Calculated properties

crystal, symmetry, case, theory, "E_ads(NH3, molecular) (MLIP energies and geometries) [eV]"
BaCuGeN, P4/nmm, (001) face, PET-MAD, -0.42
Ba4ZnO, Cmcm, (110) face, PET-MAD, -0.71